Within HSE06, HfMo6S14Cl12 in P-3m1 is found to have a calculated band gap of 2.89 eV. Within r²SCAN, Fe2RhSi6 in Cmmm (NM calculation) is found to have a bulk elastic modulus of 184 GPa. Hf7Pd8Sn4Sb4 in I-4m2 was studied in r2SCAN+rVV10, where its heat of formation equals -0.76 eV/atom. Within r²SCAN, a neutral S-site vacancy (V_S) in K12BaY13SbS25 in P1 is found to have a vacancy-induced Δμ_tot of 0.00 μB. Within HSE06, CuAl3O6 in R3 is found to have a calculated band gap of 2.73 eV. Be2GeSiAs4 in P2_1 was studied in HSE06 with spin-orbit coupling, where its calculated band gap equals 1.19 eV. Within r2SCAN+rVV10, Bi2O5 in C2/c is found to have a bulk elastic modulus of 112 GPa. NaLiO in P6_3/mmc was studied in r²SCAN, where its bulk elastic modulus equals 64 GPa.